Simulation summary

We ran optB88-vdW//rev-vdW-DF2 on H₂O on Ru(10-15) in the presence of preadsorbed Cp (1.8 × 10¹⁴ cm⁻²) (surface cell area 1.69 nm²) (remark: the same calculation in rev-vdW-DF2 missed its lab check on clean surfaces; the clean surface's cell may differ in width) and found that its shift in adsorption energy vs. the clean surface (positive if weaker) is 0.14 eV.